DFT results

compound, space group, system, theory, "computed direct gap E_g,dir [eV]"
Al4 Ge1 Hf1 O10, Amm2, at a pressure of 2.5 GPa, hybrid DFT (HSE06), 6.032